First-principles data

With PBE0-D3(BJ)//ωB97X-D3(BJ), we obtain for the gas-phase dissociative electron attachment e⁻ + AlMe2(tBu) → AlMe(tBu)⁻ + CH3 (remark: not checked against measurements) a reaction threshold energy from thermochemistry at 0 K of 2.44 eV.